Simulation summary

CuK11Si12O12N12 (space group P1) / r2SCAN+rVV10 / rigidity modulus 46 GPa / Young's modulus E 118 GPa
NiAs-type PtSn (space group P63/mmc) / r²SCAN / rigidity modulus 49 GPa / Young's modulus E 133 GPa